Calculated properties

compound & space group & system & functional & remark & result \\
\hline
MgCl$_{2}$ & - & two-dimensional (2D) nanosheet, both in-plane lattice constants changed by +1% & HSE12s & without LO-TO splitting & highest optical phonon frequency at Γ 394 1/cm \\
Ta3Cr2Mo4 & P-3m1 & - & DFT (PBEsol) & - & mean atomic volume 15 Å^3/atom \\
PbZn$_{4}$Se$_{5}$ & I-4m2 & - & TASK & doubtful & hole eff. mass (directional harmonic avg.) 0.414 mₑ \\
Ti$_{2}$MoCo & Fm-3m & - & hybrid DFT (HSE06) & doubtful: it includes the strain energy of another functional's geometry & ΔE$_{f}$ -0.1 eV per atom \\